We ran HSEsol on t-zirconia (shear strain of +0.75% between the [001] and [110] directions) and found that its calculated Eg is 5.7 eV. Measurements on unstrained ZrO2 (tetragonal, P42/nmc) find a band gap of 5.8 eV.
We ran GW (G0W0@r²SCAN) on Ag7Zr6F31 [R-3] (+0.5% [11-20] uniaxial strain) and found that its calculated Eg is 5.8 eV.